La2Ni3PdAu3 (#8) was studied in MACE-MPA-0 (machine-learned potential) (remark: doubtful: the cell and its end members may not have kept one structure), where its excess enthalpy over a mechanical mixture of Fmmm La2Ni3Pd4 and Fmmm La2Ni3Au4 equals -4.231 meV per atom.

La2Ni3Pd3Au (#8) was studied in WC (remark: doubtful: it includes the strain energy of another functional's geometry), where its excess enthalpy over a mechanical mixture of Fmmm La2Ni3Pd4 and Fmmm La2Ni3Au4 equals -9.715 meV per atom.